Nb6VPt (I4/mmm), (100) facet, 11.4 Å film / vdW-DF3-opt1 (remark: doubtful: it includes the strain energy of another functional's geometry) / surface energy: 2.44 J/m²
α′-Ag3In (Pm-3m), Mg substituting for In, 1 in 8 / r²SCAN / lattice constant a: 4.178 Å / mean distance from the doped site to its 12 nearest neighbours: 2.933 Å / change in volume per atom: -0.532 %
PtCu (Pmc21) / r²SCAN / density of states within about 0.4 eV of the Fermi level: 0.663 states/eV per atom
Zr6CO (R32), neutral C self-interstitial, 32-atom cell / optB88-vdW / density of states within about 0.4 eV of the Fermi level: 0.846 states/eV per atom
MgTl2SiTe4 (I-42m) / TM (remark: doubtful: it includes the strain energy of another functional's geometry) / formation energy: -0.40 eV per atom
ordered Mg0.75Hg0.25S (Cmmm), As atom occupying a S lattice site (next to 2 Hg and 4 Mg), 1 in 16 / B1WC / calculated gap between filled and empty levels: 0.000 eV
RuGaF6 (R-3), neutral Cu interstitial, 32-atom cell / HSE06 / calculated widest gap near the Fermi level: 0.986 eV / calculated gap between filled and empty levels: 0.187 eV / net spin moment of the cell: 3 μB / largest spin moment on one atom: 0.699 μB
Ti3Ir2NiInAl2 (Amm2), (010) surface, 6.2 Å film / PBEsol / surface energy: 2.77 J/m²
CuGe2P3 (Imm2) / SevenNet-l3i5 (machine-learned potential) (remark: without LO-TO splitting) / highest zone-center phonon frequency: 350 cm⁻¹
BaCa2Br6 (P-31m) / vdW-DF2 / hole mass (harmonic mean over directions): 2.571 m_e
Heusler MnCo2Ge, Cu atom occupying a Ge lattice site, 1 in 8 / r2SCAN+rVV10 / density of states within about 0.4 eV of the Fermi level: 0.470 states/eV per atom / spin polarisation near the Fermi level: 23.16 % / net spin moment of the cell: 41.52 μB / largest spin moment on one atom: 3.225 μB
Pb2SeTe (Pmm2), neutral Se vacancy, 32-atom cell, from the pure elements / r²SCAN / formation energy: 2.41 eV
FeRu2Ni2Cu (C2) / r²SCAN (remark: not the ground state) / density of states within about 0.4 eV of the Fermi level: 1.088 states/eV per atom / spin polarisation near the Fermi level: -8.84 % / largest spin moment on one atom: 3.120 μB
ordered SrS0.8Se0.2 (C2/m), (100) facet, 12.3 Å film / LDA (remark: doubtful: it includes the strain energy of another functional's geometry) / surface energy: 1.29 J/m²
Fe5AgGe2 (Pn-3m), far pair / r²SCAN / shortest distance between the two Ag atoms: 5.134 Å
LaAu2Zn2 (I4/mmm), Mg atom occupying a Zn lattice site, 1 in 10 / r²SCAN / density of states within about 0.4 eV of the Fermi level: 0.531 states/eV per atom
MgZrTiO5 (C2/m), (001) facet, 10.2 Å film / HSEsol / electron affinity: 3.25 eV
CsCdInP2 (C2/m), (100) facet, 13.7 Å film / MACE-MPA-0+D3(BJ) (machine-learned potential) / surface energy: 0.45 J/m²
La2Ru3Ni (R-3m), Sr substituting for La, 1 in 8 / r2SCAN+SOC / density of states within about 0.4 eV of the Fermi level: 0.866 states/eV per atom
Ge2Si (P21), (001) surface, 11.7 Å film, hydrogen-capped / HSE06 / calculated smallest direct gap: 1.848 eV / surface energy relative to the bulk and H2 molecules: 0.345 J/m²
La8PtGe5 (I-4) / r2SCAN+D3(BJ)-ATM / calculated gap between filled and empty levels: 0.000 eV
TaPt2 (Cmcm), (001) facet, 4.7 Å film / PET-MAD-S 1.6 (machine-learned potential) / surface energy: 1.87 J/m²
Ca3SiO (Imma), Te substituting for Si, 1 in 6 / MS0 (remark: doubtful: it includes the strain energy of another functional's geometry) / substitution energy: -0.11 eV
TiAu4 (I4/m) / LDA (remark: doubtful: the average over energy may be far from the value at the Fermi level itself, and can even change the other way) / density of states within about 0.4 eV of the Fermi level: 0.757 states/eV per atom
TiCoSi (P-62m), Mg atom occupying a Ti lattice site, 11.1% Mg / PBEsol+DMFT / largest lasting moment of a d shell in the paramagnet: 0.170 μB / largest instantaneous moment of a d shell: 1.611 μB
Ba2Nb5O9 (P4/mmm), Ag atom occupying a Nb lattice site (5-fold site), 1 in 10 / r²SCAN / substitution energy: 3.68 eV
Ti3VC3 (Cmcm), (001) facet, 10.8 Å film / PBEsol / density of states within about 0.2 eV of the Fermi level: 0.509 states/eV per atom
WCo (P-1) / PBEsol / volume: 12.7 Å³ per atom
BaAl2Te4 (P4/nbm) / HISS / calculated band gap: 2.59 eV
In2Bi2Se5 (P-3m1), neutral antisite In on the Se sublattice (next to 3 Bi and 3 In), 36-atom cell / LDA / calculated gap between filled and empty levels: 0.000 eV
TiPd5Si (P4/mmm), neutral Pd vacancy (11-fold site), 28-atom cell, from the pure elements / HSE06 (remark: doubtful: it includes the strain energy of another functional's geometry) / formation energy: 2.46 eV
TlCdSbBr6 (P312), (11-20) facet, 10.7 Å film / rev-vdW-DF2 / electron affinity: 4.02 eV